DFT results

According to WC, Bi2VSbO8 (space group P2/c) (2 + 2 superlattice) has a calculated electronic band gap of 2.34 eV. At the r2SCAN+SOC level, Sc4Cu2ZnAl (space group R-3m, #166) shows a calculated electronic band gap of 0.00 eV. At the PBEsol0 level, ScSbIn2O6 (space group R3) (1 + 1 superlattice) shows a calculated electronic band gap of 3.72 eV. According to HISS, InAl2PSb2 (space group Imm2) has a calculated electronic band gap of 1.85 eV. At the LDA+SOC level, WFePt2 (space group P4/mmm, #123) shows a calculated electronic band gap of 0.00 eV. According to vdW-DF3-opt2, SiC (space group Cmmm, #65) has a calculated electronic band gap of 0.00 eV. In the lab, SiC (6H, P63mc) shows a band gap of 3.03 eV (300 K). At the r2SCAN-L level, HfNiAuAl (space group P-3m1, #164) shows a calculated electronic band gap of 0.00 eV. According to HSEsol, LiNbO3-type ZnTiO3 (space group R3c) has a calculated electronic band gap of 4.55 eV. As measured, ZnTiO3 (R-3) has a band gap of 3.1 eV. According to HISS, ZnSnGePBi (space group P1, #1) (remark: doubtful) has a calculated electronic band gap of 0.30 eV. According to HSE06+D3(BJ), a sheet of HfBiTe (two layers, turned 180°, Te over Hf) has a calculated electronic band gap of 0.00 eV. According to HSE06, Hf2Zr2C3S (space group Cmmm) (1 + 1 superlattice) has a calculated electronic band gap of 0.00 eV. At the PBEsol level, Fe2Co2Ni3Pd3 (space group Pm) (1 + 1 superlattice) shows a calculated electronic band gap of 0.00 eV. At the PBEsol+DMFT level, MnRuAs2P2 (space group P2/m, #10) (1:1 superlattice) shows a calculated electronic band gap of 0.00 eV. At the LMBJ level, Be8CoIrAl2 (space group P-4m2, #115) (1:1 superlattice) shows a calculated electronic band gap of 0.53 eV. According to r2SCAN, MgCdTeSe (space group P4mm, #99) (2:2 superlattice) has a calculated electronic band gap of 0.00 eV. At the HSE06+D3(BJ) level, BiSeI (space group P63mc, #186) shows a calculated electronic band gap of 2.01 eV. Experiment gives BiSeI (Pnma) an optical gap of 1.32 eV (light polarised E perpendicular to c). According to rev-vdW-DF2, NiPdB (space group P4/mbm) (1 + 1 superlattice) has a calculated electronic band gap of 0.00 eV. At the HSE12s level, NiPdAl (space group P4/mbm, #127) (1:1 superlattice) shows a calculated electronic band gap of 0.00 eV. At the LDA level, K2AlRhSeS3 (space group Cm, #8) (2:2 superlattice) shows a calculated electronic band gap of 1.35 eV. According to PBEsol+DMFT, Co4CuAg (space group P4/mmm, #123) (1:1 superlattice) has a calculated electronic band gap of 0.00 eV. According to WC, GeS2 (space group I-42d, #122) has a calculated electronic band gap of 2.32 eV. Experimentally, GeS2 (amorphous, glass) has an optical gap of 3.2 eV (approximate). According to PBEsol+DMFT, ordered Ta0.5Nb0.5N (space group Pmma, #51) (1:1 superlattice) has a calculated electronic band gap of 0.00 eV. According to HSE06, zinc-blende AlN has a calculated electronic band gap of 4.58 eV. Experiment gives it a band gap of 5.34 eV (zinc blende, indirect). According to HSE06, Rb2Zn2AsP (space group P-3m1, #164) (2:2 superlattice) has a calculated electronic band gap of 1.08 eV. At the HSE06 level, TaNi (space group Pmma, #51) shows a calculated electronic band gap of 0.00 eV. At the r2SCAN level, TiVB2 (space group Amm2, #38) (3:3 superlattice) shows a calculated electronic band gap of 0.00 eV. At the HSE06 level, Cr4Mn6AlIn (space group P4/mmm) (1 + 1 superlattice) shows a calculated electronic band gap of 0.00 eV. According to mTASK, AgAuGa2S4 (space group I-4, #82) (1:1 superlattice) has a calculated electronic band gap of 1.51 eV. At the GW (G0W0@HSE06) level, ordered KBr0.5Cl0.5 (space group P4/mmm, #123) (1:1 superlattice) shows a calculated electronic band gap of 7.82 eV. At the HSE06 level, SnGeSTe (space group R3m, #160) shows a calculated electronic band gap of 0.66 eV. According to M06-SX, SiGeS2Se2 (space group C2/m) (2 + 2 superlattice) has a calculated electronic band gap of 2.76 eV. At the LDA (VWN) level, MoWNi6 (space group P4/mmm) (1 + 1 superlattice) shows a calculated electronic band gap of 0.00 eV.